Calculated properties

At the PBEsol level, strontium calcium iron oxide (SrCaFe2O6) (P4/mmm, No. 123) shows a magnetic moment per atom of 0.69 μB/atom.
At the MACE-MPA-0 (machine-learned potential) level, ordered Sn0.5Si0.5C (P3m1, No. 156) shows an elastic tensor component C44 of 67.94 GPa, a VRH Poisson's ratio of 0.279, an estimated Vickers hardness (empirical correlation) of 12.10 GPa, a longitudinal sound speed in the polycrystalline material of 7.069 km s⁻¹, a polycrystalline transverse sound velocity of 3.914 km s⁻¹ and a θD^el of 544.4 K.
At the PBE+D3(BJ) level, CdCl2 (R-3m) (+1% biaxial strain in the (0001) plane) shows a lowest q = 0 optical phonon frequency ν_opt (minus sign if imaginary) of 126.1 1/cm, a mean high-frequency relative permittivity of 3.466, a static refractive index n(0) averaged over directions of 1.862 and a birefringence (ne − no) of -0.169. In experiments on unstrained CdCl2 (R-3m), the refractive index is 1.714 (at 589 nm, least principal value).
According to PBE, intermetallic TlAuBi2 (P4/mmm, No. 123) (remark: doubtful) has an average vF of 7.354 10⁵ m/s.